Simulation summary

Hf₃Hg (R3m) by r2SCAN meta-GGA -> bulk modulus 108 GPa
Ce₃ZrO₈ (P4/mmm) by r2SCAN meta-GGA -> modulus of rigidity 83 GPa, modulus of elasticity in tension 219 GPa
Ba₃CuNiO₅ (Pmmn) by r2SCAN+U -> density ρ 6.31 g cm⁻³, energy relative to the most stable decomposition products 11 meV/atom
Ti₅Mo₅Ge₂B₄ (Cm) by PBEsol, quasi-harmonic to first order -> orientationally averaged linear TEC α at T = 300 K (GGA-PBEsol) 5.9 10⁻⁶/K, average linear thermal expansion coefficient from 300 to 1000 K calculated with PBEsol 6.8 10⁻⁶/K, PBEsol Grüneisen parameter γ at 300 K 1.43
LuAgTe₂ (P2₁/m) by HSE06 hybrid DFT -> computed E_gap 1.64 eV
BaCuSeI (Cc) by HSE06 hybrid DFT -> computed E_gap 2.64 eV
SrLu2SnO6 (P21) by HSE06 hybrid DFT -> computed E_gap 5.44 eV
Ca₃TlN (Pm3̄m) by r2SCAN meta-GGA -> formation energy per atom -0.76 eV atom⁻¹
LiBS₂O₈ (C2) by DFT (PBE) -> magnetization M 0.00 μB/atom
ZrCoBi (F-43m) by r2SCAN meta-GGA -> magnetization M 0.00 μB/atom
Ca2CdN2 (I4/mmm) by r2SCAN meta-GGA -> cell volume per atom 17.1 Å3/atom
Rb₂LiWCl₆ (Fm3̄m) by r2SCAN+rVV10 -> density ρ 3.88 g cm⁻³, energy relative to the most stable decomposition products 43 meV/atom, cohesive energy (E_coh) 3.73 eV atom⁻¹
ThFe₅As₃ (P2₁/m) by the learned potential PET-OMATPES, at its own relaxed structure and not DFT's -> equilibrium volume predicted by a machine-learned interatomic potential 15.41 Å3/atom, formation energy from a machine learning potential at its own optimized geometries -0.331 eV atom⁻¹, MLIP energy above competing phases (MLIP-relaxed structures) 112 meV/atom
FePt2Zn (P4/mmm) by r2SCAN meta-GGA -> formation energy per atom -0.44 eV atom⁻¹
Cs4Ni3F10 (Cmce) by r2SCAN+U -> maximum magnetic moment on an individual atom 1.73 Bohr magnetons, saturation magnetization 0.00 T, magnetic energy difference ΔE = E_other − EFM (lowest-energy other order) -14 meV per magnetic atom
Lu₃Ni₂TaO₉ (P2₁2₁2₁), compare: mixture by RPBE -> volume calculated with the RPBE functional 11.88 Å3/atom, RPBE formation energy -2.419 eV atom⁻¹, RPBE max. site moment 1.49 Bohr magnetons